At the r2SCAN meta-GGA level, MgZrAg (P63/mmc) shows a room-temperature resistivity of 40.5 μΩ·cm.